Simulation summary

[DFT (PBEsol)] Na2UO4 in Pbam, (100) surface, 5.7 Å film: valence band maximum below the vacuum level = 5.4 eV
[r2SCAN meta-GGA] beryllium cadmium mercury sulfide (BeCdHgS3) in P3m1, (11-20) surface plane, 5.8 Å thick: valence band maximum below the vacuum level = 6.1 eV
[DFT (PBEsol)] lithium iron chloride (LiFeCl4) in I-4, (100) surface plane, 5.6 Å thick: valence band maximum below the vacuum level = 7.5 eV
[DFT-LDA] K2Pb2Ge2O7 in P-3, (10-10) surface plane, 15.0 Å thick: valence band maximum below the vacuum level = 5.0 eV